monoclinic Ag2CdSiSe2Te2 [C2]
functional: DFT (PBEsol)
atomic volume: 27.5 Å^3/atom

Mg2Au3Ag4 [C2/m], at 5 GPa
functional: revTPSS
calculated band gap: 0.00 eV

triclinic BaNa2GeSSe3 [P1]
functional: HSE06 hybrid DFT
formation energy per atom: -1.26 eV per atom

rhombohedral SrAgCl6 (strontium silver chloride) [R-3m]
functional: DFT (PBEsol)
formation energy per atom: -1.02 eV per atom

HfTi2B4 [Immm]
functional: r2SCAN meta-GGA
remark: without LO-TO splitting
highest phonon wavenumber at q = 0 (without LO–TO splitting): 790 1/cm

triclinic C2H6N10O2 [P-1], under 1.5 GPa pressure
functional: DD-r²SCANH
calculated band gap: 6.03 eV

orthorhombic Mo-Ru-Ir-Pt compound Mo3RuIrPt [Amm2], under 4 GPa pressure
functional: r2SCAN meta-GGA
mean density of states in a window of roughly ±0.4 eV centred on EF: 0.744 states/eV per atom

orthorhombic Ag2HgSiS2Te2 [Aem2]
functional: r2SCAN meta-GGA
effective mass of electrons: 0.16 m₀

tetragonal Ca2AgCuS2F2 [P-4m2], same cell size and shape as Sr2AgCuS2F2
functional: GW (G0W0 from PBE)
calculated band gap: 1.73 eV

trigonal Hg5ZnSe5Te [P3]
functional: PET-OMat-S (machine-learned potential)
stiffness matrix element C44: 12.67 GPa
VRH Poisson's ratio: 0.345
longitudinal wave velocity of the polycrystalline aggregate: 2.894 km/s
polycrystalline transverse sound velocity: 1.408 km/s
elastic-constant Debye temperature TD: 150.8 K

hexagonal MnB2 (manganese boride) [P6/mmm], uniaxial strain ε = +2.4% along [0001]
functional: MACE-MPA-0 (machine-learned potential)
strain energy per atom: 2.571 meV per atom
uniaxial stress (+ tensile, − compressive): 4.741 GPa

monoclinic Pt-Ag compound Pt7Ag4 [C2/m]
functional: EAM (force field)
remark: without LO-TO splitting
highest phonon wavenumber at q = 0 (without LO–TO splitting): 200 1/cm